{"formula": "Y2CF2(11-20)", "sg": "P-3m1", "case": "9.1 Å film", "xc": "WC", "remark": "doubtful: it includes the strain energy of another functional's geometry", "γ_surf [J/m2]": 1.67}
{"formula": "Sr2ZnAl3", "sg": "Cm", "case": "(010) surface, 9.4 Å film", "xc": "PBEsol", "γ_surf [J/m2]": 0.96}
{"formula": "Ta-Rh compound Ta8Rh", "sg": "I4/mmm", "case": "(110) face, 13.6 Å film", "xc": "HSEsol", "remark": "doubtful: it includes the strain energy of another functional's geometry", "γ_surf [J/m2]": 3.08}
{"formula": "hafnium molybdenum nitride HfMo2N3", "sg": "P6_322", "case": "(10-10) face, 8.7 Å film", "xc": "PET-OMat-S (machine-learned potential)", "γ_surf [J/m2]": 2.08}